{"compound": "KH2SeI", "space_group": "Pmma, orthorhombic", "method": "r2SCAN+rVV10 shifted to the HSE06 gap", "index of refraction along a at a wavelength of 589 nm": 1.66, "refractive index for 589 nm light polarised parallel to the b-axis": 1.77, "refractive index nc at 589 nm": 1.83}
{"compound": "Ca3Mg7Zn2", "space_group": "R-3m, rhombohedral", "method": "r2SCAN", "absorptive part of the interband relative permittivity at 0.5 eV": 128, "absorptive part of the interband relative permittivity at 0.75 eV": 63, "absorptive part of the interband relative permittivity at 1 eV": 43, "absorptive part of the interband relative permittivity at 1.25 eV": 21, "absorptive part of the interband relative permittivity at 1.5 eV": 12, "absorptive part of the interband relative permittivity at 2 eV": 8.9}